We ran LAK on r2SCAN geometries on a Zn atom (bonded to 4 O at 1.89 to 2.10 Å) in reduced-density amorphous InGaZnO4 (ρ = 4.75 g cm⁻³) (quenched sample no. 8, free of defects) (remark: such values missed their lab check; a learned potential made the glass) and found that its quadrupole coupling C_Q of ⁶⁷Zn is -21.2 MHz.

When a Zn atom (bonded to 4 O at 1.92 to 2.05 Å) in a-InGaZnO (In:Ga:Zn = 1:1:2) (quenched sample no. 6, free of defects) is calculated with r2SCAN with semicore states (remark: such values missed their lab check; a learned potential made the glass), the quadrupole coupling C_Q of ⁶⁷Zn is -22.5 MHz.

When a Zn atom (bonded to 5 O; 3.64 Å from the defect) at an O vacancy holding one H (charge +1; as H on metal; the missing O was bonded to 1 In and 3 Zn; nearest metals Zn at 1.9 Å, Zn at 2.0 Å, In at 2.3 Å, Zn at 2.4 Å and Zn at 3.1 Å) in amorphous In-Zn oxide (In:Zn = 1:3) is calculated with DFT (r2SCAN) (remark: such values missed their lab check; a learned potential made the glass), the quadrupole coupling C_Q of ⁶⁷Zn is 17.2 MHz and the field-gradient asymmetry η is 0.61.

We ran r2SCAN with semicore states on a Zn atom (bonded to 4 O at 1.87 to 2.05 Å) in a-InGaZnO (In:Ga:Zn = 3:1:2) (quenched sample no. 5, free of defects) (remark: such values missed their lab check; a learned potential made the glass) and found that its quadrupole coupling C_Q of ⁶⁷Zn is -28.3 MHz.

When a Zn atom (bonded to 4 O at 1.92 to 2.03 Å) in a-InGaZnO (In:Ga:Zn = 1:3:2) (quenched sample no. 7, free of defects) is calculated with r2SCAN with semicore states (remark: such values missed their lab check; a learned potential made the glass), the quadrupole coupling C_Q of ⁶⁷Zn is 24.8 MHz.

We ran LAK on r2SCAN geometries on a Zn atom (with a share of the trapped electrons; neighbours O at 1.99, 2.04 and 2.06 Å; nearest metal Ga at 2.57 Å; 1.63 Å from the defect) at an O vacancy (charge 0; the missing O was bonded to 1 Ga and 2 Zn; nearest metals Ga at 1.5 Å, Zn at 1.6 Å, Zn at 2.0 Å, Ga at 3.1 Å and Zn at 3.6 Å) in a-GaZnO (Ga:Zn = 1:2) (remark: such values missed their lab check; a learned potential made the glass; the sign means little, as η is near 1) and found that its quadrupole coupling C_Q of ⁶⁷Zn is -9.5 MHz and its field-gradient asymmetry η is 0.86.